DFT results

bare Ru(0001) vs. a-SiO$_{2}$ (4.1 OH/nm²), initial uptake of tricarbonyl(trimethylenemethane)ruthenium after the inhibitor benzotriazole (100 Pa; a full layer wherever it stays), at 10 Pa precursor by transition-state theory on optB88-vdW//r2SCAN+rVV10 (no better than guessing on published processes) (remark: r2SCAN+rVV10 missed its lab check on sticking probabilities; first steps on ideal surfaces, not a film's selectivity; one patch of a glass that a learned potential made; the reference surface relaxed to a lower form; the slab has a lower form; this approach missed its lab check on selectivity; uptake on Ru(0001) is rough; uptake on SiO2 is rough) => log10[uptake rate on Ru(0001) / uptake rate on SiO$_{2}$] at 150 °C 4.6, log10[uptake rate on Ru(0001) / uptake rate on SiO$_{2}$] at 250 °C 7.6, log10[uptake rate on Ru(0001) / uptake rate on SiO$_{2}$] at 350 °C 7.2